Calculated properties

At the PBEsol+D3(BJ) level, tetragonal Pb$_3$BaO$_4$ [I4mm] (remark: doubtful: it includes the strain energy of another functional's geometry) shows an E$_f$ of -1.46 eV per atom.